First-principles data

a regular Si-O bond near the interface of amorphous SiO2 on amorphous InGaZnO4 (model 2), 2.1 Å into the amorphous SiO2 from interface 1, total charge 0, reaction: Si-O + NH3 → Si-NH2 + H-O by r²SCAN + harmonic transition-state theory (remark: one path at one site in one model; may include a change elsewhere in the stack; only H's modes are counted, with one too many at the saddle; no tunnelling; not checked against measurements) -> k_f,H/k_f,D at 125 °C 1.8, k_f,H/k_f,D at 400 °C 1.4, reverse H/D kinetic isotope effect at 125 °C 1.5, reverse H/D kinetic isotope effect at 400 °C 1.3
near-interface dangling-bond defect on a C atom bonded to three Si atoms, in SiO2 on the polar (0001)/(000-1) surfaces of 4H-SiC, 0.8 Å into the 4H-SiC from interface 2, the C face, (000-1), of 4H-SiC against SiO2, total charge 0, reaction: C-H → bare C + H in a nearby bond by r²SCAN + harmonic transition-state theory (remark: one path at one site in one model; only H's modes are counted; no tunnelling; the same calculation in HSE06 missed its lab check) -> k_f,H/k_f,D at 125 °C 3.4, k_f,H/k_f,D at 400 °C 2.2, reverse H/D kinetic isotope effect at 125 °C 3.1, reverse H/D kinetic isotope effect at 400 °C 2.1
SiO2 on Si0.75Ge0.25(001) pseudomorphic to Si, Si dangling bond (backed by two Si and one Ge, a centre of the Pb family) near the interface, 0.9 Å into the Si0.75Ge0.25 from interface 1, total charge 0, reaction: Si-H + H2O → Si-OH + H2 by r²SCAN + harmonic transition-state theory (remark: one path at one site in one model; an end point may not be fully relaxed; the reactants have a lower arrangement; only H's modes are counted; no tunnelling; not checked against measurements) -> k_f,H/k_f,D at 125 °C 4.5, k_f,H/k_f,D at 400 °C 2.6
non-defect Ga-O bond near the interface of a-InGaZnO4 covered by a-Al2O3, 2.3 Å into the amorphous InGaZnO4 from interface 1, total charge 0, reaction: among the atoms of Ga-O + HF, a step that breaks Ga-O and O-H and forms O-H by r²SCAN + harmonic transition-state theory (remark: one path at one site in one model; a more direct path may be much lower; only H's modes are counted; no tunnelling; not checked against measurements) -> k_f,H/k_f,D at 125 °C 1.8, k_f,H/k_f,D at 400 °C 1.6, reverse H/D kinetic isotope effect at 125 °C 1.9, reverse H/D kinetic isotope effect at 400 °C 1.7
silicon dangling bond with two Si neighbors and one O neighbor, near the interface between Si(001) and SiO2, 1.2 Å into the Si from interface 1, total charge 0, reaction: Si• + H2 → Si-H + H by r²SCAN + harmonic transition-state theory (remark: one path at one site in one model; the released atom ends up bonded, not free; only H's modes are counted; no tunnelling; the same calculation in HSE06 missed its lab check) -> k_f,H/k_f,D at 125 °C 5.1, k_f,H/k_f,D at 400 °C 3.0, reverse H/D kinetic isotope effect at 125 °C 4.2, reverse H/D kinetic isotope effect at 400 °C 2.3
a Ga dangling bond (backed by three N) near the interface of Si3N4 on the polar faces of GaN, 0.6 Å into the GaN from interface 1, the Ga face, (0001), of GaN against Si3N4, total charge 0, reaction: Ga-H + H′2 → Ga-H′ + HH′ by r²SCAN + harmonic transition-state theory (remark: one path at one site in one model; only H's modes are counted; no tunnelling; not checked against measurements) -> k_f,H/k_f,D at 125 °C 2.0, k_f,H/k_f,D at 400 °C 1.7, reverse H/D kinetic isotope effect at 125 °C 2.0, reverse H/D kinetic isotope effect at 400 °C 1.7